DFT results

- BaSrCdAs2 in Cmc21: PET-OMat-S (machine-learned potential) formation energy from the elements -0.96 eV/atom